Simulation summary

compound & symmetry & system & method & result & experiment \\
\hline
CuLi$_{2}$O$_{8}$W$_{2}$ & P$\bar{1}$ & - & r²SCAN+U & r2SCAN+U BTE phonon MFP at 50% thermal conductivity accumulation at 300 K 29.5 nm; relative weight of four-phonon processes in the scattering of heat-conducting phonons at 300 K (r2SCAN+U Boltzmann transport) 11.0 %; ratio of polycrystalline (50 nm grains) to single-crystal lattice thermal conductivity at 300 K in r2SCAN+U 62.2 % & - \\
Al$_{3}$Ca$_{2}$ & R$\bar{3}$m & spin-orbit: if heavy & r²SCAN with the coupling to phonons & linear specific heat coefficient γ$_{el}$ (r2SCAN, incl. any SOC correction) 6.49 mJ/(mol K²) & - \\
chalcopyrite AgAlTe$_{2}$ & - & - & r²SCAN & electronic contribution to the dielectric constant 7.61 & - \\
LiNb$_{2}$O$_{5}$ & P$\bar{1}$ & spin polarization neglected & HSE06 & calculated E$_{g}$ (direct) 0.58 eV; crystal density 5.06 g cm⁻³ & - \\
SrCaSi4 & I-4m2 & - & r²SCAN & crystal density 3.07 g cm⁻³; decomposition energy (negative if stable) 24 meV atom⁻¹; cohesive energy 4.16 eV/atom; DOS(E$_{F}$) 0.26 per eV per atom & SrCaSi4 (P-3m1): density 2.93 g/cm³ (directly measured density) \\
CLa$_{3}$Sb (130) surface & Cmcm & - & r²SCAN & work function Φ 2.85 eV & - \\
Ho$_{3}$LaS$_{6}$ & P2$_{1}$/m & - & Boltzmann equation in r²SCAN & ratio of coherence conductivity κ$_{c}$ to total lattice thermal conductivity κ$_{L}$ at 300 K (BTE with the r2SCAN functional) 6.09 %; max/min LTC anisotropy at 300 K (DFT-r2SCAN + BTE) 1.67; minimum over directions of the lattice thermal conductivity κ$_{l}$ at 300 K from r2SCAN Boltzmann transport 2.57 W/m-K; average phonon broadening relative to mode frequency at 300 K from the BTE with the r2SCAN functional 1.72 %; BTE-calculated mean phonon thermal conductivity κ$_{ph}$ at 300 K using the r²SCAN functional 3.46 W/m-K; average lattice thermal conductivity at 300 K for a grain size of 20 nm (r2SCAN) 1.44 W/m-K & - \\
Fe$_{6}$Ge$_{6}$Nb & P6/mmm & - & r²SCAN & net spin moment 0.00 μ_B/atom & - \\
orthorhombic Ca$_{2}$Si & Pnma & start: HSE06 & GW (G₀W₀@HSE06) & calculated electronic band gap 0.79 eV & band gap 0.9 eV (298 K, from conductivity slope or optical absorption edge, not stated which) \\
Fe$_{5}$Ni$_{3}$ & Cmmm & - & r²SCAN & volume per atom 11.4 Å³ per atom & - \\
MnZn$_{8}$ & I4/mmm & - & r²SCAN & solar absorptance of a flat surface 21 %; daylight transmittance at a film thickness of 10 nm 14 %; LSPR quality factor −ε′/ε″ (λ = 250 nm) 1.80; reflectance at 250 nm 74 % & - \\
S$_{3}$SeZn$_{4}$ & R3m & - & G₀W₀@r²SCAN & onset energy of fast electron-initiated impact ionization (G0W0) 8.48 eV; calculated G0W0 band gap used for the impact ionization rates 3.02 eV; onset energy of fast impact ionization for holes (G0W0) 12.7 eV; one-shot GW lifetime of electrons 15 eV above the bottom of the conduction band 0.71 fs & - \\